Computed values

Re2FeGe5 (P-4n2) was studied in r2SCAN, where its formation energy per atom equals 0.12 eV per atom. B1 lanthanum antimonide was studied in r2SCAN, where its density equals 6.12 g cm⁻³, its E_coh per atom equals 4.77 eV per atom and its D(EF) equals 0.059 per eV per atom. Measurements on it find a cohesive energy of 913 kJ/mol (heats of formation).